Simulation summary

the reaction MoOCl3* → MoOCl2* + Cl* on Mo(110) | rev-vdW-DF2 (remark: it probably has a faster way to split) | stretched Mo-Cl bond length in the TS geometry (bond breaking) 3.12 Å | transition-state imaginary-mode wavenumber with immobile slab atoms, sign dropped 23 cm⁻¹ | transition-state net Bader charge of the adsorbate -2.08 e | ZPE correction to the forward barrier 0.00 eV